Simulation summary

NaTl2CrCl6 (P-3m1), (10-10) surface, 17.9 Å film by HSE06 → maximum local spin moment 2.878 Bohr magnetons